{"compound": "pristine GaN(10-10)", "system": "ordered monolayer of the thiol C4H10S (R-SH → RS* + H*, R = butyl, H* on a surface anion), Γ = 3.04 molecules nm⁻², 1/cell", "method": "rev-vdW-DF2", "remark": "this kind of calculation missed its lab check", "monolayer thickness (top atom of the uncoated surface to top atom of the molecules, excluding H) [angstrom]": 4.1}
{"compound": "reaction Rh(EtCp)(CO)2* → Rh(EtCp)(CO)* + CO* on Rh(111) precovered with 7.6 CO per nm²", "system": "supercell area of 1.57 nm²", "method": "harmonic transition-state theory on RPBE//rev-vdW-DF2", "remark": "any barrier to entering the layer is left out; may be too fast, as any rise to the separated fragments isn't counted", "log10 of the reactive uptake coefficient at 300 °C, excluding site blocking by the layer": -6.5}
{"compound": "corundum (Al2O3)", "system": "Ca_Al-Ca_Al complex, charge -1, spin 1/2, about C1 symmetry, nucleus: Ca with 6 O at 2.05 to 2.40 Å, part of the defect, 2.22 Å from the atom with the most spin", "method": "hybrid DFT (HSE06)", "remark": "the isotropic part lacks core polarization", "a_iso for calcium-43 [MHz]": 5.04, "anisotropic ⁴³Ca hyperfine constant b (A∥ = a + 2b) [MHz]": -0.36}
{"compound": "4H-SiC", "space_group": "P63mc", "system": "S on C's site next to vanadium (V, which isn't a vacancy) on Si's site, 4H polytype, charge 0, spin 3/2, on the quasi-cubic site of C and the quasi-cubic site of Si, about Cs symmetry, nucleus: Si with 4 C at 1.83 to 1.93 Å, 2.68 Å from the atom with the most spin", "method": "PBEsol on HSE06 geometries", "remark": "the isotropic part lacks core polarization", "²⁹Si isotropic hf coupling (A_xx + A_yy + A_zz)/3 [MHz]": -10.9, "A_dip(²⁹Si) (A∥ = A_iso + 2A_dip) [MHz]": -0.60}
{"compound": "clean MgO(100) surface", "system": "Cl atom (bonded to Si, and to Mg of the surface; Cl-Si 2.29 Å, Cl-surface Mg 2.49 Å; one of 2 alike) of intact adsorbed SiHCl3, adsorbed at an areal density of 0.71/nm²", "method": "r2SCAN ΔSCF on r2SCAN+rVV10 geometries", "remark": "its lab check passed, but had no case like this; a bond of the surface opens", "BE(Cl 2p3/2) relative to E_vac of the surface prior to adsorption (single-line experimental calibration) [eV]": 203.19}
{"compound": "CH3 on the dmpd-covered Ru(10-15) surface (1.2 dmpd nm⁻²)", "system": "1.69 nm² cell, dmpd: 2,4-dimethylpentadienyl", "method": "rev-vdW-DF2", "shortest adsorbate-to-substrate C–Ru bond distance [angstrom]": 2.14, "maximum C-H bond length within the adsorbate [angstrom]": 1.15}
{"compound": "WN", "space_group": "Pm-3m, no. 221", "system": "Cd_W center, element-rich limits at μ_i = μ_i(pure element) or where a vacancy formation energy reaches zero, other compounds neglected", "method": "optB86b-vdW on r2SCAN geometries", "remark": "not checked against measurements", "defect formation energy of dissolved Cd, W-rich chemical potentials, bulk Cd reference [eV]": 4.27, "defect formation energy of dissolved Cd, N-rich chemical potentials, bulk Cd reference [eV]": 3.19}
{"compound": "bixbyite In2O3", "space_group": "Ia-3", "system": "Ga on In's site next to a vacancy of In, on the In site with 6 O neighbours at a mean 2.18 Å and the In site with 6 O neighbours at a mean 2.19 Å, net spin 1 μB at charge -2 and 0 μB at charge -3, in a metastable form at charge -2", "method": "hybrid DFT (HSE06)", "remark": "one charge is never the lowest (negative U); the carrier changes its orbital on the way; such barriers missed their lab check, and real ones can be far lower", "classical electron-capture energy barrier from the crossing of the configuration-coordinate curves, initial charge -2 [eV]": 0.02, "ΔE_b for e⁻ capture (Marcus), initial charge state -2 [eV]": 0.00}